First-principles data

Cl on O's site next to Y on Zr's site in monoclinic ZrO2 (space group P21/c) (charge -1, spin 1/2, on the O site with 3 Zr at a mean 2.09 Å, about C1 symmetry, nucleus: Zr with 7 O at 2.06 to 2.29 Å, 3.11 Å from the atom with the most spin) was studied in r²SCAN on HSE06 geometries (remark: not checked against measurements; the sign means little, as η is near 1), where its C_Q(⁹¹Zr) equals 8.62 MHz.
Al on Zr's site next to F on O's site in HfZrO4 (space group Pc) (polar orthorhombic phase, Hf and Zr in alternate (001) planes, charge -1, spin 1/2, on the O site with 1 Hf and 2 Zr at a mean 2.11 Å, about C1 symmetry, nucleus: Zr with 6 O at 2.08 to 2.44 Å and 1 F at 2.47 Å, with the most spin) was studied in HSE (remark: not checked against measurements), where its C_Q(⁹¹Zr) equals -28.7 MHz and its quadrupolar asymmetry parameter η_Q equals 0.87.
The nitrogen-nitrogen pair (NO–NO) in zirconium orthosilicate (space group I4_1/amd, No. 141) (charge -1, spin 1/2, about C1 symmetry, nucleus: Zr with 7 O at 2.13 to 2.30 Å and 1 N at 2.16 Å, 2.16 Å from the atom with the most spin) was studied in DD-PBE0 on HSE06 geometries (remark: this charge is never the stable one; the sign means little, as η is near 1), where its C_Q(⁹¹Zr) equals -28.7 MHz.